Computed values

| compound | space group | system | functional | remark | result |
|---|---|---|---|---|---|
| monoclinic HfO2 | - | defect pair of the lithium interstitial and a strontium dopant on a hafnium site, charge state -1 | DFT-r2SCAN | - | Bader charge of O (one atom 0.5 Å from the defect's centre) -1.39 e; Bader charge of Hf (one atom 2.0 Å from the defect's centre) 2.60 e; Bader charge of Hf (one atom 2.3 Å from the defect's centre) 2.63 e; Bader charge of O (one atom 2.5 Å from the defect's centre) -1.34 e; Bader charge of O (one atom 2.6 Å from the defect's centre) -1.34 e; Bader charge of O (one atom 2.8 Å from the defect's centre) -1.33 e |
| breaking of the silicon-silicon bond in SiH2(SiH3)-SiH3 (a molecular model of silicon) by the HF2⁻ ion in water | - | no added explicit waters, c(etchant) = 1 mol dm⁻³, via an associative pathway | r2SCAN-D4/SMD//B3LYP-D4 | this method missed its lab check; the change with temperature is unreliable; with so few waters the barrier may be far off | log10 of the Eyring rate per bond in s⁻¹ (80 °C, 1 mol/L of etchant) 0.8 |
| Si2=N• dangling bond near the Si2N2O/Si(001) interface | - | 4.7 Å into the amorphous Si2N2O from interface 2, total charge 0, reaction: N• + H2 → N-H + H | LC-ωPBE | one path at one site in one model; the released atom ends up bonded, not free; r2SCAN's zero-point terms may not suit the hybrids; not checked against measurements | energy of the transition state relative to the neutral dangling bond alone and H2 in the gas 0.84 eV |
| hydroxylated α-cristobalite SiO2(101) (single silanols, 4.9 OH/nm²) | - | band of the antisymmetric N-C stretch of CH3 bonded to N (3 modes per cell) at the reacting site after the step Ge-O-H* + Hf(NMe2)4 → Ge-O-Hf(NMe2)3* + HNMe2 (earlier: GeCl4 binds at O-H and loses Cl as HCl, then H2O replaces the grafted group's Cl with OH, releasing HCl (three times)), 1.6 nm² surface cell | r2SCAN+rVV10 | not checked against measurements; the product may have lower forms | infrared intensity (per cell, field normal to the surface) 4.0 km/mol |
| low-density a-InGaZnO4 (ρ = 5.53 g/cm³) | - | O atom (bonded to 1 Ga and 3 Zn; to 1 Ga and 2 Zn without the defect; 3.42 Å from the defect) at an O vacancy holding one H (charge -1; as H on metal; the missing O was bonded to 1 Ga and 2 Zn; nearest metals Zn at 1.2 Å, Zn at 1.8 Å, Ga at 1.9 Å, Zn at 3.3 Å and Ga at 3.8 Å) | LAK on r2SCAN geometries | such values missed their lab check; a learned potential made the glass; it may ionize in a larger cell; metals trap two of the electrons, and in HSE06 such forms are almost never as stable as charge +1 | quadrupole coupling C_Q of ¹⁷O -2.16 MHz |
| CF3/hydroxylated anatase TiO2(001), terminal OH density 4.7 nm⁻² | - | adsorbed as the whole molecule, 0.78 per square nanometre | HSE06-D3//r2SCAN+rVV10 | not checked against measurements; the program warned about an electronic state; a self-trapped state could be lower; the gap nearly closes, so it's sensitive to the cell and method; the real surface's reconstruction is left out; at best metastable, as a reacted form is lower in r2SCAN+rVV10; a bond of the surface opens | adsorption energy (negative if bound) -1.90 eV |
| MFM capacitor at 0 V (ferroelectric: Pca21 Hf0.5Zr0.5O2 (001), both electrodes: Si-terminated CoSi2 (001)) | - | 8 cation planes thick, ordered alloy, fluorite-type CoSi2 strained to fit the film, abrupt single-domain model, polarization counted from cubic fluorite, with 1/2 O removed and 1/2 N added for each outermost cation at its top interface, polarized toward the top interface | PBEsol on r2SCAN+rVV10 geometries | the same calculation in HSE06 missed its lab check; the electrode is strained by up to 5.1% | electron barrier (interface that the polarization points away from) 1.35 eV; electron barrier (interface that the polarization points toward) 1.76 eV; hole barrier (interface that the polarization points away from) 2.67 eV; hole barrier (interface that the polarization points toward) 2.25 eV |
| gaseous Ti(NMe2)4 | - | name: tetrakis(dimethylamido)titanium (TDMAT) | binary-encounter-Bethe (BEB) theory on G0W0 levels//ωB97X-D3(BJ) | not checked against measurements | total electron-impact ionization cross section at 8 eV 0.0926 Å²; total electron-impact ionization cross section at 10 eV 1.46 Å²; total electron-impact ionization cross section at 12 eV 3.22 Å²; total electron-impact ionization cross section at 15 eV 7.05 Å²; total electron-impact ionization cross section at 20 eV 15.9 Å²; total electron-impact ionization cross section at 30 eV 28.4 Å² |
| 4H-SiC | P63mc | Re on Si's site, 4H polytype, charge -1, on the Si site with 4 C at 1.89 to 1.90 Å, atom: C with 3 Si at 1.83 Å and 1 Re at 2.03 Å, 2.0 Å from the defect | DFT-r2SCAN | - | Bader charge of C (ground state) -2.47 e; change in the Bader charge of C (from the perfect crystal) 0.26 e |
| F penetration into TiSi(210) (Si/Ti termination) | - | axes b < c < a, the most weakly bound atom of an adsorbed layer of 5.1 F atoms/nm² (5 per cell), with the others left on the surface, from its most stable site up to 2.15 Å deep to that 2.15 to 4.3 Å deep | BEEF-vdW on rescaled rev-vdW-DF2 geometries | not checked against measurements | overall barrier (without zero-point energy) 1.52 eV |
| layered hexagonal GaN doped with 33.3 cat% Gd, held flat | - | on a wurtzite-phase (0001) template at -1% epitaxial strain, single quasirandom Ga32Gd16N48 supercell | r2SCAN+rVV10 | - | effective coordination number of Ga 3.2; mean bond length of Ga 1.883 Å; effective coordination number of Gd 4.1; mean bond length of Gd 2.243 Å; effective coordination number of N 2.7; mean bond length of N 1.924 Å |
| 4L GaS (AbbA BccB CbbC AccA stacking) | - | stacking sequence read from the bottom up, capital letters denote anions | r2SCAN+rVV10 | - | lattice constant (fixed at the lone layer's) 3.576 Å |
| amorphous Ga-Zn oxide (Ga:Zn = 5:1) | - | O atom (bonded to 3 Ga at 1.82 to 1.89 Å), defect-free, quenched sample 3 | HSE06 on r2SCAN geometries | such values missed their lab check; a learned potential made the glass | quadrupole coupling C_Q of ¹⁷O 4.18 MHz |
| α-Al2O3 | R-3c | interstitial Co, charge +2, spin 3/2, about Ci symmetry, nucleus: Al with 6 O at 1.83 to 2.01 Å, 3.69 Å from the atom with the most spin, mean of 2 alike | DD-PBE0 on HSE06 geometries | the sign means little, as η is near 1 | quadrupole coupling eQVzz/h of ²⁷Al 2.58 MHz |
| hexagonal La2O3 | - | defect pair of the hydrogen interstitial and a hafnium dopant on a lanthanum site, charge 0, on the O site with 4 La at 2.37 to 2.45 Å, atom: O with 4 La at 2.31 to 2.59 Å and 3 O at 2.86 to 2.87 Å, part of the defect | DFT-r2SCAN | - | Bader charge of O (ground state) -1.36 e |
| reaction HCl* + O* → OH* + Cl* on Si-terminated ZrSi2(021) (axes c < a < b) | - | - | harmonic transition-state theory on RPBE//rev-vdW-DF2 | - | log10 of the forward rate constant in s⁻¹ (200 °C, per site at unit coverages) 11.8; log10 of the forward rate constant in s⁻¹ (300 °C, per site at unit coverages) 11.8; log10 of the forward rate constant in s⁻¹ (400 °C, per site at unit coverages) 11.8; log10 of the backward rate constant in s⁻¹ (300 °C, per site at unit coverages) 1.3 |